Calculations on SrFI on MoSe2 with r²SCAN+rVV10 with HSE06 band edges yield a CBO (top layer relative to the bottom layer) of 2.01 eV.